{"compound": "Zr2Ag3(100) surface", "space_group": "P4/nmm, No. 129", "system": "3.5 Å film", "method": "r2SCAN", "work function Φ [eV]": 3.74}
{"compound": "MgAg3(0001) surface", "space_group": "P63/mmc, No. 194", "system": "9.5 Å film", "method": "r2SCAN", "remark": "doubtful", "work function Φ [eV]": 4.31}